Simulation summary

Sr2PtO3 (space group Imm2) was studied in r²SCAN+rVV10, where its energy of formation equals -2.27 eV per atom.
silver metaniobate (space group R$\bar{3}$) was studied in r2SCAN meta-GGA, where its mean surface energy of the equilibrium shape equals 0.58 J/m², its share of the equilibrium shape on its main form of face equals 40 %, its flatness of the equilibrium shape equals 1.63, its elongation of the equilibrium shape equals 1, its sphericity of the equilibrium shape equals 0.91 and its formation energy of a 5 nm particle equals -2.019 eV per atom.
A (010)-oriented surface of AlHfF$_{7}$ (aluminum hafnium fluoride) (space group Pnma) was studied in r2SCAN meta-GGA, where its surface energy equals 0.93 J/m².
Mg3TeSe2 (space group P-3m1) was studied in r2SCAN meta-GGA, where its bulk modulus equals 60 GPa.
Within r2SCAN meta-GGA, Ir$_{2}$Ga$_{2}$Al intermetallic (space group I4/mmm) is found to have a volume of 14.1 Å³ per atom.
A neutral oxygen-site vacancy (V$_{\mathrm{O}}$) in Ba$_{2}$HfTaO$_{6}$ (barium hafnium tantalum oxide) (space group Fm$\bar{3}$m) (O-rich limit) was studied in r2SCAN meta-GGA, where its defect formation energy equals 7.08 eV.
The (11-23) surface of Zr2Be17 (space group R-3m) was studied in r²SCAN+rVV10, where its surface energy equals 3.00 J/m².
Within r2SCAN meta-GGA, a (010)-oriented surface of ZnH(OH) (space group Pnma) is found to have a surface energy of 0.38 J/m².
A (10$\bar{1}$4)-oriented surface of ScNbC$_{2}$ (scandium niobium carbide) (space group R$\bar{3}$m) was studied in r²SCAN+rVV10, where its work function equals 4.28 eV.
Within r²SCAN+rVV10, the hydrogen interstitial (H$_{\mathrm{i}}$) in TbYSb$_{2}$ (terbium yttrium antimonide) (space group P4/mmm) is found to have a binding energy of one added H atom of -0.98 eV and a volume that one added H atom takes up of 0.9 Å³.
Within r2SCAN meta-GGA, a (100)-oriented surface of Mn$_{8}$Pt$_{7}$Si (manganese platinum silicide) (space group I4/mmm) is found to have a surface energy of 1.80 J/m².
KLiSn$_{2}$ intermetallic (space group I4$_{1}$/acd) was studied in r²SCAN+rVV10, where its density equals 3.32 g/cm³, its energy above competing phases equals 77 meV/atom and its cohesive energy equals 2.66 eV/atom.